formula & symmetry & system & functional & result \\
\hline
zinc-blende InSb & F-43m & (110) surface, 7.0 Å film & GGA-PBE & nearest-neighbor distance averaged over all atoms 2.867 Å; separation of the film's two opposite outermost atomic planes 5.230 Å; minimum distance between any two atoms 2.855 Å \\
(1 0 0)-oriented ordered Ga₀.₅Al₀.₅N surface & P4̄m2, #115 & 7.9 Å film & GGA-PBEsol & nearest-neighbor distance averaged over all atoms 1.872 Å; separation of the film's two opposite outermost atomic planes 6.352 Å; minimum distance between any two atoms 1.793 Å \\
(1 1 0)-oriented TaTiSi₄ surface & F222, #22 & 4.1 Å film & GGA-PBEsol & nearest-neighbor distance averaged over all atoms 2.499 Å; separation of the film's two opposite outermost atomic planes 2.318 Å; minimum distance between any two atoms 2.470 Å \\
(101̄1)-oriented corundum-type indium(III) sulfide surface & - & 11.0 Å film & GGA-PBE & nearest-neighbor distance averaged over all atoms 2.513 Å; separation of the film's two opposite outermost atomic planes 10.58 Å; minimum distance between any two atoms 2.441 Å \\
(112̄0)-oriented ordered Ta₀.₅Nb₁.₅Mo surface & P3̄m1, #164 & 4.6 Å film & GGA-PBEsol & nearest-neighbor distance averaged over all atoms 2.621 Å; separation of the film's two opposite outermost atomic planes 2.267 Å; minimum distance between any two atoms 2.592 Å \\
(0001)-oriented t-tellurium surface & - & 10.0 Å film & GGA-PBE & nearest-neighbor distance averaged over all atoms 2.809 Å; separation of the film's two opposite outermost atomic planes 7.161 Å; minimum distance between any two atoms 2.724 Å \\
ordered InTe₀.₂₅Se₀.₅S₀.₂₅ & Pm, #6 & ultrathin sheet, 1 layer & PBE+D3(BJ) & nearest-neighbor distance averaged over all atoms 2.643 Å; geometric thickness (center to center of the outermost atoms) 5.625 Å; cell length a 4.066 Å; lattice constant b 7.002 Å \\
alpha-AgGaO2 & R-3m & (10-10) surface, 3.5 Å film & GGA-PBEsol & nearest-neighbor distance averaged over all atoms 1.955 Å; separation of the film's two opposite outermost atomic planes 2.576 Å; minimum distance between any two atoms 1.886 Å \\
(0001)-oriented alpha-cobalt surface & P6₃/mmc, #194 & 9.9 Å film & GGA-PBEsol & nearest-neighbor distance averaged over all atoms 2.401 Å; separation of the film's two opposite outermost atomic planes 7.840 Å; minimum distance between any two atoms 2.390 Å \\
AgReO4 & I41/a & (001) surface, 8.7 Å film & r²SCAN & nearest-neighbor distance averaged over all atoms 1.874 Å; separation of the film's two opposite outermost atomic planes 7.834 Å; minimum distance between any two atoms 1.733 Å \\
Ag & R-3m & (0001) surface, 21.8 Å film & GGA-PBE & nearest-neighbor distance averaged over all atoms 2.913 Å; separation of the film's two opposite outermost atomic planes 19.20 Å; minimum distance between any two atoms 2.913 Å \\
(1 1 0)-oriented cubic boron arsenide surface & - & 10.1 Å film & GGA-PBEsol & nearest-neighbor distance averaged over all atoms 2.037 Å; separation of the film's two opposite outermost atomic planes 8.787 Å; minimum distance between any two atoms 1.999 Å \\
(112̄0)-oriented ordered Hg₀.₅Zn₀.₅Te surface & R3m, #160 & 4.4 Å film & GGA-PBEsol & nearest-neighbor distance averaged over all atoms 2.615 Å; separation of the film's two opposite outermost atomic planes 2.926 Å; minimum distance between any two atoms 2.559 Å \\
alpha-SnS & Pnma & (010) surface, 4.0 Å film & GGA-PBE & nearest-neighbor distance averaged over all atoms 2.556 Å; separation of the film's two opposite outermost atomic planes 1.805 Å; minimum distance between any two atoms 2.556 Å \\
rutile TiO2 & P42/mnm & (100) surface, 11.5 Å film & GGA-PBEsol & nearest-neighbor distance averaged over all atoms 1.879 Å; separation of the film's two opposite outermost atomic planes 11.11 Å; minimum distance between any two atoms 1.840 Å \\
TaNbCN & Cm & (010) surface, 6.0 Å film & GGA-PBE & nearest-neighbor distance averaged over all atoms 2.109 Å; separation of the film's two opposite outermost atomic planes 4.290 Å; minimum distance between any two atoms 2.011 Å \\